## transition state of the gas-phase ligand exchange Rh(EtCp)(CO)2 + AlCl3 → RhCl(CO)2 + Al(EtCp)Cl2, S = 0 pathway, step 2 of 2
ωB97X-D3(BJ) results
r(Rh–C) of the scissile bond: 2.68 Å
MBO(Rh–C) for the bond broken during the reaction: 0.41
r(Al–Cl) of the scissile bond: 2.21 Å
MBO(Al–Cl) for the bond broken during the reaction: 0.77
separation of the rhodium and chlorine atoms between which the reaction forms a bond: 2.41 Å
MBO of the Rh–Cl bond that forms in the reaction: 0.47

## reactant complex of the gas-phase ligand exchange Rh(MeCp)(chd) + Al(CH3)3 → Rh(CH3)(chd) + Al(MeCp)(CH3)2, singlet; chd: 1,3-cyclohexadiene
ωB97X-D3(BJ) results
r(Rh–C) of the scissile bond: 2.20 Å
MBO(Rh–C) for the bond broken during the reaction: 1.91
r(Al–C) of the scissile bond: 1.98 Å
MBO(Al–C) for the bond broken during the reaction: 1.07
separation of the rhodium and carbon atoms between which the reaction forms a bond: 3.81 Å
MBO of the Rh–C bond that forms in the reaction: 0.00